transition-state theory on HSE06-D3(BJ)//r2SCAN+rVV10 run on a-HfO2 (6.7 OH/nm²), bis(ethylcyclopentadienyl)ruthenium adsorbed on a full inhibitor layer of butanethiol (bound by BuSH + OH* → C4H9S* + H2O; 3.3 per nm²), less one molecule per cell,, surface cell area 1.19 nm², p = 10 Pa (remark: not checked against measurements; one patch of a glass that a learned potential made; with estimated vibrations) finished: log10(equilibrium coverage) of the molecularly adsorbed species at 250 °C, as a fraction of sites and with reactions neglected = -4.2
r2SCAN + SOC run on hexagonal Pd2Si (remark: not checked against measurements; the phonons aren't converged) finished: (ρ₀λ)_a, constant mean free path = 22.2 ×10⁻¹⁶ Ω m², resistivity–mean free path product for transport along c, constant-λ approximation = 14.4 ×10⁻¹⁶ Ω m², direction-averaged ρ₀λ product (constant mean free path approximation) = 18.8 ×10⁻¹⁶ Ω m²
B3LYP-D4/C-PCM run on the second transition state in the aqueous oxidation of the Si-Ge bond of Si(OSiH3)(GeH3)2-GeH3 (a cluster model of SiGe under its native oxide) by HO2⁻, 3 further explicit waters, etchant at 1 mol/L, multistep oxidation; at this point: Ge-O forms, Si-Ge breaks, O-O breaks and H transfer finished: distance between the central Si and the leaving Ge = 2.576 Å, absolute value of the imaginary frequency = 391 cm^-1
ωB97M-V/SMD//B3LYP-D4 run on the aqueous cleavage of the Si-N bond of Si(NHSiH3)2F-NHSiH3 (a cluster model of silicon nitride) by NH2OH (by its O), 3 further explicit waters, etchant at 1 mol/L, associative path (remark: this method missed its lab check; the change with temperature is unreliable; ωB97M-V's Si-N barriers are far below those from measured etch rates) finished: maximum Gibbs energy rise from the reactants or any minimum to a later transition state at 80 °C = 81.9 kJ mol⁻¹, lg(k/s⁻¹) per bond from Eyring theory at 80 °C and c(etchant) = 1 mol/L = 0.7
r2SCAN + transition-state theory run on O-site vacancy in amorphous quaternary In–Ga–Zn–O, In:Ga:Zn = 1:2:1, number of atoms: 171, sample index: 4 (remark: a learned potential made the glass; not checked against measurements; corrected for the glass's own relaxation) finished: Ea from an Arrhenius fit of the defect diffusivity over 100–400 °C, charge state +2 = 1.88 eV, log10 D0 (cm²/s), q = +2, 100–400 °C = -1.6
r2SCAN ΔSCF on r2SCAN+rVV10 geometries run on amorphous Al2O3 with 7.2 F per nm², Cl atom (bonded to Si) of intact adsorbed SiH2Cl2, coverage 0.90 per nm² (remark: not checked against measurements; one small patch, and a learned potential made the glass; the surface is metastable, as it has a lower form) finished: Cl 2p3/2 BE shift (reference: Cl attached to Si in SiH2Cl2 vapor) = 0.12 eV, Cl 2p3/2 XPS shift due to initial-state effects, relative to Si-bound Cl in SiH2Cl2 vapor = 0.83 eV, final-state component ΔE_final of the Cl 2p3/2 shift from Cl bonded to Si in SiH2Cl2 gas = -0.71 eV
rev-vdW-DF2 run on single Zn atom on freestanding 1H-phase TaS2 monolayer with two S vacancies on opposite faces at nearest sites, at the top of the penetration barrier finished: out-of-plane distance from the centre plane of the sheet = 0.02 Å, net atomic charge of Zn from Bader analysis = -0.20 e, atomic moment of zinc by Hirshfeld analysis = 0.00 μ_B, net spin moment = 0 μ_B, minimum Zn–Ta distance = 2.51 Å, energy required to deform the sheet = 1.17 eV
rev-vdW-DF2 run on H2 adsorbed on Ru(0001) already carrying 3.9 C2H5 adsorbates per square nanometre, in-plane cell area 1.02 nm² (remark: an adsorbed state may be short-lived) finished: sum of net atomic Bader charges over the adsorbate = -0.09 e, Δφ on adsorption = -0.07 eV, upper end of the adsorbate's harmonic vibrational spectrum = 2162 cm^-1